First-principles data

With PBEsol+D3, we obtain for a sheet of Zn2PBr (+1.5% uniaxial strain along a shortest lattice vector) (remark: doubtful) an electron affinity of 3.84 eV.
With HSE06@PBE, we obtain for a sheet of bismuth(III) telluride an electron affinity of 4.15 eV.